- alpha-cristobalite SiO2 (101) surface carrying 4.9 × 10¹⁴ single silanols/cm², band of the symmetric Si-C stretch of CH3 bonded to Si (mixed with the symmetric Si-O stretch of O bonded to two Si; one mode per cell) at the reacting site before the step O-SiMe3* + ZrCl4 → O-ZrCl3* + SiMe3Cl (earlier: SiMe3(NMe2) binds at O-H and loses NMe2 as HNMe2), slab model with a cell area of 1.6 nm²: rev-vdW-DF2 (remark: such values missed their lab check in r2SCAN+rVV10; less sure, as it couples to atoms that were held) harmonic frequency 579 1/cm